DFT results

Compound  Space group  System  Theory  Remark  Result
β-Si$_{3}$N$_{4}$(0001) with NH$_{2}$ and NH coverages of 6.0 and 6.0 nm⁻²  -  band of the antisymmetric N-H stretch of weakly hydrogen-bonded NH2 bonded to Si (2 modes per cell) at the reacting site before the step N-H* + SiMe3Cl → N-SiMe2Cl* + CH4, 1.5 nm² surface cell  r2SCAN+rVV10  -  mean bond distance of the stretching bonds 1.011 Å; bond-parallel Cartesian force constant k$_{∥}$ between the two bonded atoms 41.9 eV/Å²; d(H···N) 2.24 Å
AlN(10-10), with one NH2 on each top Al and one H on each top N  -  reaction N-H* + BCl3 → N-BCl2* + HCl (first ligand exchange), 0.93 nm² cell  transition-state theory on r2SCAN+rVV10  this method missed its lab check on barriers; a lower path may exist; the products lie above the transition state  common logarithm of the rate coefficient in s⁻¹ for reaction from the adsorbed state at T = 100 °C 10.7; common logarithm of the rate coefficient in s⁻¹ for reaction from the adsorbed state at T = 200 °C 11.1; common logarithm of the rate coefficient in s⁻¹ for reaction from the adsorbed state at T = 300 °C 11.3; common logarithm of the rate coefficient in s⁻¹ for reaction from the adsorbed state at T = 400 °C 11.5
ABC-type thermal ALD of Ru on Ru(0001) (A = RuOF$_{4}$, B = HI, C = H$_{2}$)  -  doses: 10 Pa for 2 s then 100 Pa for 10 s then 100 Pa for 10 s, with 5 s purges  a mean-field microkinetic model on r2SCAN+rVV10//rev-vdW-DF2 (worse than guessing on published processes)  this model missed its lab check; depends on steps whose barriers are unknown; self-limited growth; the outcome rests on a by-product's vapour pressure, which is very unsure  net growth per cycle (GPC) of Ru at 200 °C 1.0 atoms/nm²
underdense amorphous InGaZnO$_{4}$ of density 5.53 g/cm³  -  In atom (neighbours O at 2.05, 2.07, 2.11 and 2.12 Å; nearest metal Zn at 3.09 Å; 2.28 Å from the defect) at an O vacancy (charge +1; the missing O was bonded to 1 In, 1 Ga and 2 Zn; nearest metals Ga at 1.8 Å, Zn at 2.0 Å, In at 2.3 Å, Zn at 2.6 Å and Ga at 3.5 Å)  r²SCAN  not checked against measurements; a learned potential made the glass; this method's Ga and In couplings were 30 to 70% too small in two measured radicals; the isotropic part lacks core polarization; this form is never the stable one in HSE06  Fermi contact term for ¹¹⁵In 460 MHz; smallest-magnitude principal value of the ¹¹⁵In hyperfine tensor 446 MHz; second-strongest principal hyperfine coupling to the indium-115 nucleus 449 MHz; strongest principal hyperfine coupling to the indium-115 nucleus 484 MHz
Al(N(CH3)2)2(Me-amd) adsorbed on Al-terminated RuAl(100)  -  Me-amd: N,N'-dimethylacetamidinate  optB88-vdW//rev-vdW-DF2  the same calculation in rev-vdW-DF2 missed its lab check on binding energies  adsorption free energy in the harmonic approximation at 200 °C and 10 Pa -1.01 eV; adsorption free energy in the harmonic approximation at 300 °C and 10 Pa -0.60 eV; adsorption free energy in the harmonic approximation at 400 °C and 10 Pa -0.20 eV
AlAu  P2$_{1}$/m, monoclinic  0.2 at% Al above stoichiometry, axes chosen so that β = 92°  PBEsol + transition-state theory with r2SCAN vibrations  the same calculation in r2SCAN missed its lab check on diffusion in compounds; a lower path may exist  diffusion activation energy Q of Al along [010] for net transport, not tracer diffusion, at 300 °C 1.09 eV; base-10 logarithm of the net-transport diffusion coefficient of aluminum along [010], as distinct from its tracer value, in cm²/s at 100 °C -20.7; base-10 logarithm of the net-transport diffusion coefficient of aluminum along [010], as distinct from its tracer value, in cm²/s at 300 °C -15.9; base-10 logarithm of the net-transport diffusion coefficient of aluminum along [010], as distinct from its tracer value, in cm²/s at 400 °C -14.3
m-HfO$_{2}$(-111), clean surface  -  ligand transfer O* + CCl4 → O-CCl3* + Cl*, which hands Cl to a top Hf atom (originally bonded to 6 O), 1.31 nm² supercell  r2SCAN+rVV10  not checked against measurements; a lower path may exist; the ligand ends on another atom; the saddle may be that of another motion  forward activation barrier starting from the adsorbed reactant 1.53 eV; energy of the transition state relative to the isolated reactants 0.67 eV; barrier height for the reverse reaction 3.99 eV; E$_{a}$,overall (largest rise from any state to a later one) 1.53 eV
*Si$_{2}$H$_{6}$ → *SiH$_{3}$SiH$_{2}$ + *H on Mo(110) predosed with silicon to 10.7 atoms nm⁻²  -  supercell area of 1.12 nm²  rev-vdW-DF2  not checked against measurements  ΔE$_{r}$ (each adsorbed species calculated separately) -1.12 eV
H-terminated Ge(100)-(2×1), one H per surface dimer atom  -  reaction Ge-H* + SiH3Me → Ge-SiH2Me* + H2 (SiH3Me = methylsilane), surface cell area 1.28 nm²  ωB97M-V//r2SCAN+rVV10  r2SCAN+rVV10 missed its lab check on barriers; other bonds change too  E$_{TS}$ − E$_{IS}$, with the adsorbed state as initial state (IS) 2.13 eV; apparent barrier (transition state vs. separated reactants) 1.80 eV
4H-CSi  -  Ni interstitial defect, 4H polytype, charge +2, spin 1, about C3v symmetry, nucleus: Si with 4 C at 1.79 to 1.98 Å and 1 Ni at 2.15 Å, 2.15 Å from the atom with the most spin, mean of 3 alike  HSE06  the isotropic part lacks core polarization  smallest-magnitude principal value of the ²⁹Si hyperfine tensor 0.64 MHz; ²⁹Si principal hyperfine coupling constant (intermediate in magnitude) 1.18 MHz; largest-magnitude principal value of the ²⁹Si hyperfine tensor 3.26 MHz
α-cristobalite SiO$_{2}$(101) with 4.9 Q³ silanols/nm²  -  Zr atom (in C7H11NZr; bonded to N and 5 C, and to 2 O of the surface) of the adsorbed product of the step O-Zr(C5H5)(NMe2)2* + H → O-Zr(C5H5)(NMe2)* + HNMe2 (earlier: ZrCp(NMe2)3 binds at O-H and loses NMe2 as HNMe2), θ = 0.61 nm⁻²  HSE06 ΔSCF on r2SCAN+rVV10 geometries  not checked against measurements; the product may have lower forms; about the mean of a spin-split line; less sure for a transition metal in a compound  core-level Zr 3d5/2 binding-energy shift (relative to Zr bonded to 3 N and 5 C in gaseous ZrCp(NMe2)3) 0.08 eV
clean TiN(100)  -  inhibitor layer of 1,2-ethanedithiol (bound by ethanedithiol → C2H5S2* + ½ H2), 1.78 nm² slab cell, inhibitor loading 0.6 molecules/nm²  r2SCAN+rVV10  -  average sulfur–titanium distance for the bonds that attach the adsorbate to the surface 2.59 Å; average Bader charge on each molecule's largest adsorbed fragment -0.67 e; supercell dipole moment change from the uninhibited surface, positive when the positive end points to the vacuum -0.32 e Å
Si dangling bond (backed by two Si and one O) with added H near the interface of HfO2/SiO2 on Si(001) (model 2)  -  d = 0.6 Å into Si, interface 1: upper Si(001)/SiO$_{2}$  HSE06  one site in one model; a lower structure may be missing; this method missed its lab check  E$_{b}$(H) at constant q = 0 (vs. free H atom, E$_{b}$ > 0 means bound) 3.64 eV; H detachment energy to a free atom (electron chemical potential at the Si valence band top, positive if bound) 3.40 eV; energy required to remove H as a free atom with E$_{F}$ at the center of the Si bandgap 3.64 eV; BE relative to gas-phase atomic H (E$_{C}$ − E$_{F}$ = 0 in Si, positive = favorable binding) 3.61 eV
HF adsorbed on clean Si(100)-p(2×2) with tilted dimers, 5.1 molecules nm⁻²  -  1.18 nm² supercell  r2SCAN+rVV10  a rebuilt layer, which a real surface needn't reach  mean Bader charge per added fluorine atom bonded to 1 Si -0.88 e; d(F-Si), mean for added F bonded to 1 Si 1.596 Å
removal of N$_{2}$ from gaseous Co(CO)(NO)(N$_{2}$) to leave Co(CO)(NO)  -  -  ωB97M-V//ωB97X-D3(BJ)  not checked against measurements; spin-contaminated  energy required to break the bond at T = 0 K 0.51 eV
amorphous Ta$_{4}$N$_{5}$ with one Ta atom replaced by V  -  average over sites  RPBE on r2SCAN geometries  not checked against measurements; a learned potential made the glass  energy of substitution with V and Ta chemical potentials taken from the bulk elements 0.15 eV